Simulation summary

sapphire (Al2O3), oxygen divacancy, q = 0; r2SCAN meta-GGA (remark: the vacancy's electrons may be shared out unevenly); average Bader charge of 2 Al atoms 1.3 Å from the defect center: 1.58 e; average Bader charge of 2 O atoms 2.3 Å from the defect center: -1.71 e; average Bader charge of 2 O atoms 2.5 Å from the defect center: -1.69 e; average Bader charge of 2 Al atoms 2.8 Å from the defect center: 2.44 e; average Bader charge of 2 O atoms 2.9 Å from the defect center: -1.70 e; average Bader charge of 2 Al atoms 3.0 Å from the defect center: 1.99 e